amorphous InGaZnO4 (a-InGaZnO4), In atom (bonded to 6 O; 3.96 Å from the defect) at an O vacancy holding one H (charge -1; as H on metal; the missing O was bonded to 1 In and 3 Ga; nearest metals Ga at 2.0 Å, Ga at 2.2 Å, Ga at 2.5 Å, In at 2.5 Å and In at 2.9 Å) / r²SCAN (remark: such values missed their lab check, which had only other elements; a learned potential made the glass; metals trap two of the electrons, and in HSE06 such forms are almost never as stable as charge +1) / quadrupole coupling C_Q of ¹¹⁵In 181 MHz / field-gradient asymmetry η 0.70